{"compound": "Tl5SbO5", "space_group": "#36", "method": "r2SCAN meta-GGA", "hull distance [meV atom⁻¹]": 0.0, "cohesion energy [eV/atom]": 3.51, "ρ_calc [g/cm3]": 9.07, "E_form (SOC) [eV/atom]": -0.978}